Calculated properties

Q: What does DFT-PBE give for a neutral N vacancy (next to 3 Si and 1 Zn) in zinc silicon nitride in R3m, No. 160 (supercell of 28 atoms)?
A: The avg. 1NN radial relaxation around the defect (+ outward, − inward) is -0.030 angstrom and the max. displacement of host atoms is 0.237 angstrom.

Q: What does EAM (force field) give for the (0 1 0) facet of intermetallic Ni2CuAl3 in Cmmm, No. 65 (6.1 Å thick)?
A: The surface energy γ is 1.3 J/m².

Task: estimate the MACE-MPA-0+D3(BJ) (machine-learned potential) result for ordered Sn0.25Ge0.25Si0.5O2 in Pm, No. 6.
Answer: formation energy per atom -2.3 eV/atom

Q: What does DFT-PBEsol give for the (010) surface of ZrNb2 in Fmmm (4.9 Å film) (remark: doubtful)?
A: The DOS at the Fermi level is 1.787 states/eV per atom.